DFT results

HSE12 gives MgMoN2 (P-6m2) a calculated E_g of 0.00 eV.
r2SCAN+rVV10 predicts that HfZrVTe₆ (Cm) has an E_f of -0.81 eV/atom.
PET-OMat-S (machine-learned potential) gives Pb₇SSe₄Te₂ (R3̄m) (+1.6% uniaxial strain parallel to [112̄0]) an E_strained − E_unstrained of 1.031 meV/atom and a uniaxial stress (+ tensile, − compressive) of 0.680 GPa.
LDA predicts that CsSrCO₃F (P6̄m2) ((112̄0) in-plane biaxial strain of -3%, no out-of-plane cell relaxation) has an electron band mass of 0.48 m_0.